Computed values

We ran PET-OMat-S (machine-learned potential) on CoPtNiSi3 (R3m, no. 160) and found that its energy of formation is -0.4 eV per atom.
When Y3NiCu2Al3 (P-62m, no. 189) is calculated with DFT (PBEsol), the energy of formation is -0.5 eV per atom.
We ran MS0 on ScIn3Al3N7 (Cm) (remark: doubtful: it includes the strain energy of another functional's geometry) and found that its energy of formation is -0.8 eV per atom.
We ran DFT (PBEsol) on WPd12Sn3 (P4/mmm) and found that its energy of formation is -0.4 eV per atom.
When Nb4AlB (P4/mcc, no. 124) is calculated with MACE-MPA-0 (machine-learned potential), the energy of formation is -0.4 eV per atom.
We ran r2SCAN+D3(BJ) on an ultrathin sheet of HfTaS3Se (Pm, no. 6) (1 monolayer) and found that its energy of formation is -1.4 eV per atom.
When Ti4Co3IrGe4 (Pm, no. 6) is calculated with DFT (PBEsol), the energy of formation is -0.7 eV per atom.
When Co2Cu2Ag3Al (P4mm) is calculated with DFT (PBEsol), the energy of formation is 0.1 eV per atom.
When Pd8InAl2 (C2/m, no. 12) is calculated with hybrid DFT (HSE06) (remark: doubtful: it includes the strain energy of another functional's geometry), the energy of formation is -0.8 eV per atom.
When Mg5InGa2 (C222, no. 21) is calculated with DFT (PBEsol), the energy of formation is -0.1 eV per atom.
We ran DFT (PBEsol) on Ti6In2N (Fm-3m, no. 225) and found that its energy of formation is -0.6 eV per atom.
We ran DFT-LDA on Pt6Al7InSi (P1, no. 1) (remark: doubtful: it includes the strain energy of another functional's geometry) and found that its energy of formation is -0.9 eV per atom.
We ran hybrid DFT (HSE06) on ScCo4Sn2Ge4 (I-42m, no. 121) (remark: doubtful: it includes the strain energy of another functional's geometry) and found that its energy of formation is -0.1 eV per atom.
When Y5PdAl4 (P4/mmm, no. 123) is calculated with PET-MAD-S 1.6 (machine-learned potential), the energy of formation is -0.5 eV per atom.
When Ag2SnSeTe2 (Cmc2_1, no. 36) is calculated with PET-MAD-S 1.6 (machine-learned potential), the energy of formation is -0.2 eV per atom.
When hexagonal perovskite Ba5Nb4O15 is calculated with DFT (PBEsol), the energy of formation is -3.0 eV per atom.